Simulation summary

SiC (F4̄3m) (isotropic in-plane tensile strain, (110) orientation, out-of-plane lattice spacing optimized) was studied in r2SCAN, where its mean in-plane true stress (at 12% biaxial strain) equals 42.9 GPa, its mean in-plane true stress (at 14% biaxial strain) equals 45.2 GPa, its mean in-plane true stress (at 16% biaxial strain) equals 46.4 GPa, its mean in-plane true stress (at 18% biaxial strain) equals 46.5 GPa, its mean in-plane true stress (at 20% biaxial strain) equals 45.6 GPa and its mean in-plane true stress (at 22% biaxial strain) equals 43.8 GPa.
Ru (P6₃/mmc) (isotropic in-plane tensile strain, (112̄0) orientation, out-of-plane lattice spacing optimized) was studied in PBEsol (remark: past the first instability in r2SCAN), where its mean in-plane true stress (at 8% biaxial strain) equals 40.7 GPa, its mean in-plane true stress (at 10% biaxial strain) equals 45.5 GPa, its mean in-plane true stress (at 12% biaxial strain) equals 48.5 GPa, its mean in-plane true stress (at 14% biaxial strain) equals 49.6 GPa, its mean in-plane true stress (at 15% biaxial strain) equals 49.4 GPa and its mean in-plane true stress (at 16% biaxial strain) equals 46.0 GPa.